HfPt2Cu (P4/mmm); optB88-vdW; N(E) within ~0.2 eV of E_F: 0.632 states/eV per atom; average Fermi velocity: 3.561 10⁵ m/s
YZrPt (P4/nmm); rMS-RPBEl; N(E) within ~0.2 eV of E_F: 0.925 states/eV per atom